When Ag4Zn5Al(110) (P4/mmm, tetragonal) (7.9 Å film) is calculated with HSE06, the density of states within about 0.2 eV of the Fermi energy is 0.261 states/eV per atom.
We ran HSE06 on a V(Cd) (q = 0) center (site 3 of 7) in Cd7ZnSeTe7 (R3m, rhombohedral) (48-atom cell, from the pure elements) (remark: doubtful: it includes the strain energy of another functional's geometry) and found that its E_form is 3.43 eV.
We ran PBEsol on a neutral In vacancy (site 2 of 4) in In7GaP4As4 (Pmm2) (32-atom cell, from the pure elements) (remark: doubtful) and found that its E_form is 3.19 eV.
When a V(Cu) (q = 0) center (next to 4 Al and 8 Pt) in Pt3Cu2Al3 (P4mm, tetragonal) (32-atom cell, from the pure elements) is calculated with MACE-MPA-0 (machine-learned potential), the E_form is 0.73 eV.
We ran r2SCAN on the (100) surface of HgZn2S2Te (Imm2) (6.0 Å film) and found that its surface energy γ is 0.32 J/m².
We ran PET-OMat-S (machine-learned potential) on HfTaNb2S8 (C2/m, monoclinic) (remark: doubtful: it includes the strain energy of another functional's geometry) and found that its formation energy from the elements is -1.13 eV/atom.
When Cu8Li5Zn (C2/m, monoclinic) is calculated with WC, the density of states within about 0.4 eV of the Fermi energy is 0.286 states/eV per atom.
We ran PET-MAD-S 1.6 (machine-learned potential) on a B(i) (q = 0) center in Sr2Zn4AlGe3 (P-4m2, tetragonal) (30-atom cell, from the pure elements) and found that its E_form is 1.93 eV.
We ran r²SCAN+rVV10 on Ru2PtNiAl4(110) (P4/mmm, tetragonal) (4.3 Å film) and found that its electron work function is 4.97 eV.
When Fe11Si5 (Pm-3m) is calculated with HSE06, the density of states within about 0.4 eV of the Fermi energy is 0.425 states/eV per atom, the spin polarisation in the vicinity of the Fermi level is -40.19 % and the highest spin magnetic moment among all atomic sites is 2.944 μB.
When a Co(Pd) center in LaPdCuSn2 (Cmme, orthorhombic) (1 in 6) is calculated with PET-OMat-S (machine-learned potential), the substitutional energy is 1.04 eV.
We ran HSE06 on BaPtIn2(110) (Cmcm, orthorhombic) (8.4 Å film) (remark: doubtful: it includes the strain energy of another functional's geometry) and found that its surface energy γ is 0.78 J/m².
We ran LDA on Al2GeSe(110) (I-42d, tetragonal) (6.1 Å film) (remark: doubtful: it includes the strain energy of another functional's geometry) and found that its surface energy γ is 0.82 J/m².
When an O(N) center (6-fold site) in Mg3MnN3 (Cmcm, orthorhombic) (1 in 12) is calculated with HSE06, the a is 7.761 angstrom, the lattice constant b is 9.683 angstrom, the lattice parameter c is 4.298 angstrom, the mean distance between the dopant and the closest atom is 2.062 angstrom and the volume change per atom is 0.156 %.
When Ag substituting for Zn in LiZn2GaO4 (I-42m) (1 in 8) is calculated with optB88-vdW, the total spin magnetic moment of the cell is 1 μB and the highest spin magnetic moment among all atomic sites is 0.311 μB.
When a S(P) center in chalcopyrite-type BeSiP2 (1 in 32) is calculated with r2SCAN, the a is 5.116 angstrom, the lattice parameter c is 10.17 angstrom, the average nearest-neighbor distance at the 4-coordinate dopant site is 2.267 angstrom and the volume change per atom is -0.312 %.